Simulation summary

HSE06+D3(BJ) run on Ga₃InTeSe₃ [P1], neutral selenium antisite on the tellurium site (site 1 of 2), 32-atom host supercell finished: computed maximum gap around the Fermi energy = 1.319 eV, computed E_LUMO − E_HOMO = 1.319 eV
r²SCAN run on NbTaHfC₃ [P4mm], tantalum-site tungsten (site 2 of 2), on 1 of 8 sublattice sites finished: electronic density of states near the Fermi level (within about 0.4 eV) = 0.284 states/eV per atom
r²SCAN run on Ta2Mn7FeCd2 [Pm] finished: computed energy gap = 0.00 eV
HSEsol run on Ag₄Pd₅ [I4/mmm], (100) face, 16.8 Å thick layer finished: computed energy gap = 0.00 eV